{"compound": "SiH3SiH2SiH2 adsorbed on Ni/Si-terminated NiSi(111) precovered with 0.6 iPr-dad per nm²", "system": "1.54 nm² cell, iPr-dad: 1,4-diisopropyl-1,4-diazabutadiene", "method": "RPBE//rev-vdW-DF2", "remark": "the same calculation in rev-vdW-DF2 missed its lab check on clean surfaces; the clean surface's cell may differ in width", "coverage-induced change in adsorption energy from the clean surface (positive if weaker) [eV]": 0.15}
{"compound": "InGaZnO4 (indium gallium zinc oxide)", "space_group": "P2/m", "system": "complex of Sn on the In site and a Zn vacancy defect, cation-ordered structure, In site coordinated by 6 O, average distance 2.19 Å, total magnetic moment 1 μB for q = 0 and 0 μB for q = -1", "method": "HISS", "remark": "one charge is never the lowest (negative U)", "ΔQ (0/-1) [amu^½ Å]": 4.23, "largest atom displacement on changing charge state, 0/-1 [angstrom]": 0.29}
{"compound": "Si(110) covered with hydrogen except at the reacting site", "system": "band of the bend of SiH bonded to three Si (4 modes per cell) beside the reacting site before the step SiH2Cl2(g) → SiHCl2* + H* (at two bonded surface atoms (bare Si and bare Si)), cell area 1.3 nm²", "method": "r2SCAN+rVV10", "harmonic vibrational frequency (intensity-weighted average) [cm⁻¹]": 634, "harmonic frequency of the deuterated isotopologue (D replacing H) [cm⁻¹]": 471}
{"compound": "vacant O site near the interface of SiO2 on both polar faces of Al0.25Ga0.75N", "system": "1.4 Å into the amorphous SiO2 from interface 1, the metal face, (0001), of Al0.25Ga0.75N against SiO2, at a site bonded to 1 Ga + 2 Si, Fermi level at the VBM of Al0.25Ga0.75N, against O2 molecules", "method": "r²SCAN", "remark": "one site in one model; includes a wider rearrangement of the stack; not checked against measurements", "defect formation energy in charge state -1 [eV]": 8.17, "defect formation energy in charge state -2 [eV]": 10.53}
{"compound": "Ir(111)-supported Sb4 cluster", "system": "adsorbed without reacting with the surface", "method": "RPBE", "remark": "the same calculation in r2SCAN+rVV10 missed its lab check", "energy of the non-flat (heaped or upright) geometry referenced to the flat-lying geometry [eV]": 2.82}
{"compound": "AP-stacked CdI2-type PbCl2 bilayer in the AbC AcB registry", "system": "stacking listed bottom to top, anions in uppercase", "method": "rev-vdW-DF2", "remark": "not checked against measurements", "calculated band-gap energy [eV]": 2.93}
{"compound": "α-cristobalite SiO2(101) surface with 4.9 single silanol groups per nm²", "system": "band of the C-C stretch of CH3 bonded to C (mixed with the antisymmetric N-C stretch of CH2 bonded to C and N; rock of CH3 bonded to C; one mode per cell) at the reacting site after the step O-SiMe3* + SiH2(NEt2)2 → O-SiH2(NEt2)* + SiMe3(NEt2) (earlier: SiMe3(NMe2) binds at O-H and loses NMe2 as HNMe2), cell area 1.6 nm²", "method": "PBEsol", "remark": "not checked against measurements; the product may have lower forms", "IR band intensity per simulation cell (electric field along the surface normal) [km/mol]": 0.0}
{"compound": "tris(silyl)amine on bare GaAs(110)", "system": "associative (non-dissociative) adsorption at 0.74 nm⁻²", "method": "rev-vdW-DF2//r2SCAN+rVV10", "remark": "the same calculation in r2SCAN+rVV10 missed its lab check", "adsorption energy E_ads (negative = exothermic) [eV]": -0.68}
{"compound": "monoclinic Ga2O3", "system": "Au on the Ga site, 1 × 10²⁰ charge-neutral defects per cm³ on octahedral gallium sites", "method": "PBEsol (partly with r2SCAN force constants) + T-matrix and Boltzmann transport", "remark": "the same calculation in r2SCAN missed its lab check; the longest shear waves are probably too slow", "mean phonon-defect scattering rate τ⁻¹ at a frequency of 1 THz [ns⁻¹]": 0.72}
{"compound": "gaseous Si(SiCl3)Cl2", "system": "name: dichloro(trichlorosilyl)silicon", "method": "binary-encounter-Bethe (BEB) theory on G0W0 levels//ωB97X-D3(BJ)", "remark": "this method missed its lab check", "peak total electron-impact ionisation cross-section [Å²]": 22.5}
{"compound": "Ni_4 cluster supported on bare rutile TiO2(110)", "system": "lowest-lying isomer found, unreacted with the support", "method": "r2SCAN+rVV10", "remark": "this method missed its lab check; depends on the slab's thickness", "per-atom dissociation energy of the supported cluster into isolated adatoms [eV]": 0.56, "dissociation energy for loss of one atom as an isolated adatom [eV]": 0.79, "energy per metal atom referenced to the bulk phase of the metal [eV]": 1.65, "cohesive energy per atom of the adsorbed cluster, including its bonding to the surface, vs. free atoms (positive = bound) [eV]": 3.20, "fragmentation energy into adsorbed clusters of 2 and 2 atoms [eV]": 0.88}
{"compound": "bare monoclinic HfO2(001)", "system": "Cl atom (bonded to Ta, and to Hf of the surface; Cl-Ta 2.41 Å, Cl-surface Hf 2.79 Å) of intact adsorbed TaCl5, coverage 0.95 per nm²", "method": "HSE06 ΔSCF on r2SCAN+rVV10 geometries", "remark": "not checked against measurements; the surface is metastable, as it has a lower form; at best metastable, as a reacted form is lower", "EB(Cl 2p3/2) minus mean EB of the 5 Cl bonded to Ta in gaseous TaCl5 [eV]": -0.71}
{"compound": "bixbyite In2O3", "space_group": "Ia-3", "system": "Tc on the In site, In site with 6 O ligands, mean bond length 2.19 Å, net spin moment 2 μB when the charge is +2 and 3 μB when it is +1, metastable geometry at charge +1", "method": "DD-r2SCAN", "remark": "such barriers missed their lab check, and real ones can be far lower", "non-radiative electron-capture barrier by Marcus theory, starting from charge state +2 [eV]": 0.04}
{"compound": "SiH3N(CH3)2* → N(CH3)2* + SiH3* on tetragonal WSi2(112) (Si-terminated) with 9.6 CO/nm² preadsorbed", "system": "surface cell area 1.24 nm²", "method": "r2SCAN+rVV10//rev-vdW-DF2", "remark": "the same calculation in rev-vdW-DF2 missed its lab check on clean surfaces' barriers; the layer has a lower arrangement that the search missed; the surface itself rearranges; counts from the reactant's rearranged layer; the top may be too high, as its layer is in a higher form than the reactant's; the search may have missed a lower arrangement of the layer; may include a further rebuilding of the surface; the layer is metastable", "saddle-point energy with respect to the gaseous reactant [eV]": 0.83}
{"compound": "interstitial Mo in amorphous La2Si2O7", "system": "charge state +1, EF at midgap, averaged over the lowest-energy site of each cell", "method": "r2SCAN+rVV10 on r2SCAN geometries", "remark": "not checked against measurements; a learned potential made the glass", "insertion energy relative to bulk Mo [eV]": 2.56, "solution energy relative to a free Mo atom [eV]": -3.43}
{"compound": "reaction Cu(hfac)(cod)* → Cu(CF3C(O)CC(CF3)O)(cod)* + H* on Al/Cu-terminated η2-CuAl(001) (axes b < c < a)", "system": "cod: 1,5-cyclooctadiene, hfac: hexafluoroacetylacetonate", "method": "optB88-vdW//rev-vdW-DF2", "remark": "the same calculation in rev-vdW-DF2 missed its lab check; it probably has a faster way to split", "saddle-point energy with respect to the gaseous reactant [eV]": -1.10}
{"compound": "initially bare Si0.5Ge0.5(100)-p(2×2) with buckled dimers after adsorption of 19.6 O per nm²", "system": "1.23 nm² surface cell", "method": "r2SCAN+rVV10", "remark": "a rebuilt layer, which a real surface needn't reach; one random arrangement of the alloy", "back-bond scission count per cell": 24}
{"compound": "N on O's site in a stack of amorphous SiO2 between TaN(001) electrodes with 4.0 more O per nm²", "system": "9.5 Å from the electrode's outer plane at interface 1, in the amorphous SiO2, at a site bonded to 2 Si, 8.0×10¹³ per cm²", "method": "r²SCAN", "remark": "one site in one model", "shortest interatomic distance from the N atom to a bonded neighbor, Si [angstrom]": 1.620}
{"compound": "the gas-phase abstraction GeCl4 + GeH3 → GeCl3 + GeH3Cl", "method": "transition-state theory with Eckart tunneling on PBE0-D3(BJ)//ωB97X-D3(BJ)", "log₁₀[k∞(100 °C)/(cm³ molec⁻¹ s⁻¹)]": -14.3, "log₁₀[k∞(200 °C)/(cm³ molec⁻¹ s⁻¹)]": -13.9, "log₁₀[k∞(300 °C)/(cm³ molec⁻¹ s⁻¹)]": -13.7, "log₁₀[k∞(400 °C)/(cm³ molec⁻¹ s⁻¹)]": -13.5}
{"compound": "*CH3CH(CH3)OH → *CH3CH(CH3)O + *H on CH2CHCHCH2*-precovered Ru(0001), 2.0 CH2CHCHCH2* nm⁻²", "system": "surface cell area 1.02 nm²", "method": "harmonic transition-state theory on optB88-vdW//rev-vdW-DF2", "remark": "the same calculation in rev-vdW-DF2 missed its lab check on clean surfaces' barriers; any barrier to entering the layer is left out; may be too fast, as any rise to the separated fragments isn't counted", "decadic logarithm of the reactive sticking coefficient at 300 °C in the absence of blocking by the layer": -0.4}
{"compound": "wurtzite GaN", "space_group": "P63mc", "system": "Be on Ga's site next to Cd on Ga's site, in its lowest form at each charge", "method": "HSE06", "remark": "the pair may not be bound; not checked against measurements", "lowest eigenvalue of the elastic dipole tensor in charge state -2, with the Fermi level at the VBM (positive for lattice expansion) [eV]": 0.7, "intermediate principal component of the defect elastic dipole in charge state -2, Fermi energy at the valence-band maximum, positive for a defect that expands the host [eV]": 1.6, "elastic dipole tensor, max. principal value (q = -2, EF at VBM, > 0 for expansion) [eV]": 5.5}
{"compound": "aqueous cleavage of the Si-Si bond of SiH(OH)-Si on an edge of a ten-atom silicon cage capped with H, as on a (100) face (a cluster model of silicon), by water (helped by H3PO4)", "system": "3 additional explicit water molecules, 1 M etchant, associative mechanism", "method": "LC-ωPBE-D3(BJ)/SMD//B3LYP-D4", "remark": "this method missed its lab check; the change with temperature is unreliable", "log10(k_Eyring/s⁻¹) per bond at 80 °C with 1 mol/L etchant": -5.5, "log10(k_Eyring/s⁻¹) per bond at 160 °C with 1 mol/L etchant": -4.2}
{"compound": "ring-opening step cyclo[C(CH3)(NCH3)N(CH3)Si]* -> SiC(CH3)(NCH3)2* on the Co(0001) surface", "method": "harmonic transition-state theory on r2SCAN+rVV10//rev-vdW-DF2", "remark": "the same calculation in rev-vdW-DF2 missed its lab check on barriers; an earlier saddle may be higher; only an estimate, as no saddle converged", "log10 of the forward rate constant in s⁻¹ at 200 °C": 7.2, "log10 of the forward rate constant in s⁻¹ at 300 °C": 8.1, "log10 of the forward rate constant in s⁻¹ at 400 °C": 8.8, "log₁₀ of the backward rate constant kb (s⁻¹) at 300 °C": 10.9}
{"compound": "tetragonal P42/nmc ZrO2 with Mg and Mo substituting 6.25% and 6.25% of the cations, respectively", "system": "fully relaxed Zr28Mg2Mo2O64 supercell, one special quasi-random structure", "method": "r²SCAN", "remark": "not checked against measurements", "smallest of the three pseudocubic lattice parameters [angstrom]": 5.089, "intermediate edge length of the pseudocubic cell [angstrom]": 5.108, "largest pseudocubic lattice parameter [angstrom]": 5.229}